First-principles data

Crystal	Space group	System	Method	Result
PbCd4S3Se2	C2/m	-	HSE06	lattice parameter a 13.25 Å; lattice constant b 3.982 Å; length of lattice vector c 9.805 Å
tetragonal TaNi₂Al₃	P4/mmm, tetragonal	(1 1 0)-oriented surface, 8.1 Å slab	WC	WF 4.35 eV